| Formula | Space group | System | Method | Remark | Result |
|---|---|---|---|---|---|
| SnPd6Ca2(0001) surface | #164 | film 6.0 angstroms in thickness | PBEsol | - | density of states N(E) averaged over approximately EF ± 0.2 eV 0.285 states/eV per atom |
| manganese(10-11) surface | #166 | film 10.6 angstroms in thickness | optPBE-vdW | doubtful | density of states N(E) averaged over approximately EF ± 0.2 eV 1.342 states/eV per atom; spin polarization ratio near the Fermi energy -3.93 %; largest single-site spin moment (m_max) 1.870 μ_B |
| In4AuPdSr2(010) surface | #38 | film 4.6 angstroms in thickness | r2SCAN+SOC | - | density of states N(E) averaged over approximately EF ± 0.2 eV 0.739 states/eV per atom |
| ReMoTiS6 | #8 | nanosheet, number of layers: 2 | LDA | - | density of states N(E) averaged over approximately EF ± 0.2 eV 0.219 states/eV per atom |
| AlAu2(100) surface | #62 | film 13.6 angstroms in thickness | r2SCAN | doubtful | density of states N(E) averaged over approximately EF ± 0.2 eV 0.255 states/eV per atom |
| Pt2YMgSi2 | #164 | - | HSE06 | - | density of states N(E) averaged over approximately EF ± 0.2 eV 0.303 states/eV per atom |
| Pd3Mg2Sb(10-10) surface | #164 | film 3.9 angstroms in thickness | r2SCAN | - | density of states N(E) averaged over approximately EF ± 0.2 eV 0.525 states/eV per atom |
| NiLu | #62 | - | r2SCAN+rVV10 | - | density of states N(E) averaged over approximately EF ± 0.2 eV 0.590 states/eV per atom |
| SnPtSc | - | (10-10)-oriented film, ca. 8 Å thick, outermost platinum exchanged for copper | HSE06 | - | density of states N(E) averaged over approximately EF ± 0.2 eV 0.575 states/eV per atom |
| Pt6Ba2SiAs(11-20) surface | #166 | film 13.4 angstroms in thickness | rev-vdW-DF2 | - | density of states N(E) averaged over approximately EF ± 0.2 eV 0.338 states/eV per atom |
| Cu2STe(110) surface | #122 | film 5.8 angstroms in thickness | BEEF-vdW | - | density of states N(E) averaged over approximately EF ± 0.2 eV 0.765 states/eV per atom |
| PdCo | - | (0001)-oriented film, ~8 Å thick ({111} of the parent cubic lattice), outermost Pd replaced by Ag | LDA | - | density of states N(E) averaged over approximately EF ± 0.2 eV 0.664 states/eV per atom; spin polarization ratio near the Fermi energy -45.24 %; largest single-site spin moment (m_max) 1.607 μ_B |
| SnAu3Ag | #15 | - | optB88-vdW | - | density of states N(E) averaged over approximately EF ± 0.2 eV 0.274 states/eV per atom |
| Ga3MgCa | #119 | - | r2SCAN | - | density of states N(E) averaged over approximately EF ± 0.2 eV 0.219 states/eV per atom |
| Ni3Sb(111) surface | #221 | film 4.2 angstroms in thickness | r2SCAN | doubtful: the average over energy may be far from the value at the Fermi level itself, and can even change the other way | density of states N(E) averaged over approximately EF ± 0.2 eV 1.162 states/eV per atom |
| Mg4Pd2GaAl | P-6m2 | (11-20) surface, 6.6 Å film | BEEF-vdW | - | density of states N(E) averaged over approximately EF ± 0.2 eV 0.433 states/eV per atom |